DFT results

BaLuCuCoO5 (P4mm) by MVS → theoretical E_gap 0.00 eV
monoclinic Al6N2P3As (Cm, no. 8) by PET-OMat-S (machine-learned potential) → atomic volume 17.1 Å3/atom